Within an optimally tuned hybrid (PBE-based), orthorhombic HfCaO3 is found to have a tuned short-range Fock exchange fraction α of 28.1 % and a mean-square spread of the Wannier orbital chosen for optimal tuning of 1.11 Å².

monoclinic Nb2Ca2O7 was studied in an optimally tuned hybrid (PBE-based), where its tuned short-range Fock exchange fraction α equals 25.4 % and its mean-square spread of the Wannier orbital chosen for optimal tuning equals 1.17 Å².

Bi2ClF5 (space group Immm) was studied in an optimally tuned hybrid (PBE-based), where its tuned short-range Fock exchange fraction α equals 38.6 % and its mean-square spread of the Wannier orbital chosen for optimal tuning equals 1.36 Å².

Within an optimally tuned hybrid (PBE-based), sulvanite NbCu3Te4 (space group #215) is found to have a tuned short-range Fock exchange fraction α of 23.3 % and a mean-square spread of the Wannier orbital chosen for optimal tuning of 3.36 Å².

Within an optimally tuned hybrid (PBE-based), perovskite SnBaO3 is found to have a tuned short-range Fock exchange fraction α of 24.7 % and a mean-square spread of the Wannier orbital chosen for optimal tuning of 1.01 Å².

Within an optimally tuned hybrid (PBE-based), Li2SbS3 (space group #2) is found to have a tuned short-range Fock exchange fraction α of 31.7 % and a mean-square spread of the Wannier orbital chosen for optimal tuning of 2.18 Å².

Within an optimally tuned hybrid (PBE-based), Pb2O3 (space group P21/c) is found to have a tuned short-range Fock exchange fraction α of 16.3 % and a mean-square spread of the Wannier orbital chosen for optimal tuning of 1.25 Å².

Within an optimally tuned hybrid (PBE-based), Ba8Bi4O17 (space group Cm) is found to have a tuned short-range Fock exchange fraction α of 20.4 % and a mean-square spread of the Wannier orbital chosen for optimal tuning of 1.48 Å².

Within an optimally tuned hybrid (PBE-based), Ag2GaBSe4 (space group I-4) is found to have a tuned short-range Fock exchange fraction α of 30.2 % and a mean-square spread of the Wannier orbital chosen for optimal tuning of 2.41 Å².

Ga-jadeite (GaNaSi2O6) was studied in an optimally tuned hybrid (PBE-based), where its tuned short-range Fock exchange fraction α equals 34.0 % and its mean-square spread of the Wannier orbital chosen for optimal tuning equals 0.88 Å².

Ga2SiSe (space group #122) was studied in an optimally tuned hybrid (PBE-based), where its tuned short-range Fock exchange fraction α equals 23.8 % and its mean-square spread of the Wannier orbital chosen for optimal tuning equals 2.47 Å².

chalcopyrite GaCuS2 was studied in an optimally tuned hybrid (PBE-based), where its tuned short-range Fock exchange fraction α equals 24.9 % and its mean-square spread of the Wannier orbital chosen for optimal tuning equals 3.65 Å².